{"formula": "tetragonal Ba2CdO3", "sg": "I4/mmm", "case": "cell parameters taken from Sr2CdO3", "xc": "r2SCAN meta-GGA", "theoretical direct band gap [eV]": 2.806}